substitutional Ni at the Rh site of the Σ5 (310)[001] symmetric tilt grain boundary in CsCl-type RhAl, on the most open Rh site of the GB, 1 solute/0.84 nm² | r2SCAN (remark: not checked against measurements) | segregation energy from a substitutional site in bulk RhAl (negative if bound) 0.07 eV